{"formula": "gas-phase dissociative ionization e⁻ + Ti(NH2)2(NMe2)2 → Ti(NH2)2(NMe2) + NMe2⁺ (rearranged) + 2 e⁻", "xc": "B2GP-PLYP-D3(BJ)//ωB97X-D3(BJ)", "remark": "not checked against measurements", "E_th (thermochemical, 0 K) [eV]": 9.17}
{"formula": "interstitial H in a stack of amorphous Ta2O5 between TiN(001) electrodes with 5.2 more O per nm²", "case": "3.3 Å inside the electrode from interface 1, 8.6×10¹³ per cm²", "xc": "HSE", "remark": "one site in one model; only its sign was checked against measurements", "ΔΦ_B,n (> 0 when the effective work function increases) [eV]": 0.01}
{"formula": "a-SiO2/a-InGaZnO4 stack (model 2)", "case": "added F atom (bonded to 2 In at 2.25 to 2.37 Å with an angle of 102°; 1.9 Å into the amorphous InGaZnO4 from the interface) at an O vacancy with added F (charge +1; 1.9 Å into the amorphous InGaZnO4 from the interface) in a stack", "xc": "r2SCAN ΔSCF on HSE06 geometries", "remark": "atoms' shifts narrowly missed their lab check; one small model of the interface", "F 1s core-electron binding energy (CEBE) relative to E_v of amorphous InGaZnO4, after one-point calibration to experiment [eV]": 683.43}
{"formula": "zircon-type hafnium silicate", "case": "F–Si complex (FO–SiHf), lowest-energy structure taken separately for each charge", "xc": "r²SCAN", "remark": "not checked against measurements", "ΔV_rel (q = +1, E_F = E_V) [Å3]": -6.4, "V_rel (q = +1, E_F = CBM) [Å3]": -2.4, "change in formation energy per unit tensile biaxial strain in the (001) plane for charge state +1 with the Fermi level at the valence band maximum [meV/%]": 305, "rate of change of the formation energy with uniaxial-stress tensile strain along [100], q = +1, Fermi energy at the valence band edge, lowest value over orientations [meV/%]": 64, "formation energy change per unit tensile strain under [100] uniaxial stress, highest value over orientations, q = +1, E_F at the valence band maximum [meV/%]": 225}
{"formula": "hydrogen loss from adsorbed CH3CHC (CH3CHC* → CH2CHC* + H*) on the Mo/Si-terminated (110) slab of tetragonal MoSi2", "xc": "rev-vdW-DF2", "remark": "this method missed its lab check", "forward activation barrier from the adsorbed reactant [eV]": 0.71}
{"formula": "Co_Ru in Ru(10-11) (site depth 2.3 Å)", "xc": "rev-vdW-DF2", "remark": "this method missed its lab check on pure metals; its moment differs between functionals, so its structure may too; a lower magnetic state may have been missed", "substitutional incorporation energy of Co from its ferromagnetic elemental solid, with the displaced Ru placed in solid Ru [eV]": 0.43}
{"formula": "ordered In0.5Ga0.5As", "case": "Ga PKA, CuAu-ordered ZB, knock-on atom with 4 As neighbours, 144-atom box at 0 K, recoil direction [0.32 -1 -0.62], 23° off the nearest bond, undeflected path passing 1.0 Å from the As atom 2.3 Å ahead, single 24.8 eV recoil run", "xc": "r2SCAN molecular dynamics", "excess potential energy over the defect-free crystal at t = 5.4 fs [eV]": 1.14, "excess potential energy over the defect-free crystal at t = 8.21 fs [eV]": 3.06, "excess potential energy over the defect-free crystal at t = 12.76 fs [eV]": 8.07, "excess potential energy over the defect-free crystal at t = 18.35 fs [eV]": 9.01, "excess potential energy over the defect-free crystal at t = 27.12 fs [eV]": 4.28, "excess potential energy over the defect-free crystal at t = 40 fs [eV]": 6.02}
{"formula": "wurtzite AlN", "sg": "P63mc", "case": "Hf on Al's site next to Li on Al's site, charge 0, spin 1/2, about C1 symmetry, nucleus: N with 4 Al at 1.88 to 1.90 Å, 2.89 Å from the atom with the most spin", "xc": "PBEsol on HSE06 geometries", "a_iso(¹⁴N) [MHz]": 2.26, "nitrogen-14 anisotropic hyperfine parameter (A∥ − a)/2 [MHz]": 3.47, "¹⁴N nuclear quadrupole coupling constant [MHz]": 0.25, "local spin population from Voronoi analysis [electrons]": 0.064}
{"formula": "cubic magnesium oxide (MgO)", "sg": "Fm-3m", "case": "Li–vacancy complex (LiMg–VMg), in the lowest-lying minimum on its diffusion path", "xc": "GGA-PBEsol", "remark": "the pair may not be bound; a rival form or path lies close; not checked against measurements", "ΔV_rel (q = -3, E_F = E_V) [Å3]": 6.3, "V_rel (q = -3, E_F = CBM) [Å3]": -23.0}
{"formula": "HfS2 (P-3m1) with Br replacing 1.04% of the S atoms, i.e. 3.1×10²⁰ Br atoms per cm³", "case": "bulk layered material, ordered neutral dopants, lattice constants fixed at pristine r2SCAN+rVV10 values, SOC neglected", "xc": "LAK on r2SCAN+rVV10 geometries", "remark": "the same calculation in HSE06 missed its lab check", "calculated ΔE_g (undoped host, same electron density, jellium background) [eV]": 0.006, "electron optical mass in the jellium-doped pure host at equal carrier density [m0]": 0.700, "unscreened ħω_p (undoped host, same electron count, jellium background) [eV]": 0.782}
{"formula": "HfZrO4", "sg": "Pc", "case": "Si on Hf's site next to interstitial H, polar orthorhombic phase, Hf and Zr in alternate (001) planes, charge 0, spin 1/2, about C1 symmetry, nucleus: H with 1 O at 1.00 Å, part of the defect, 1.89 Å from the atom with the most spin", "xc": "DD-PBE0 on HSE06 geometries", "remark": "this charge is never the stable one", "¹H isotropic hyperfine coupling constant [MHz]": -1.99, "electron–nuclear dipolar coupling A_dip of ¹H (A∥ = A_iso + 2A_dip) [MHz]": 35.4, "local spin population from Voronoi analysis [electrons]": 0.219}
{"formula": "reactant-side complex (gas-phase ligand exchange, TaHBr4 + AlH3 → TaH2Br3 + AlH2Br)", "case": "spin multiplicity 1", "xc": "ωB97M-V//ωB97X-D3(BJ)", "remark": "not checked against measurements", "ΔH(298 K) relative to separated reactants [kJ mol⁻¹]": -117.3}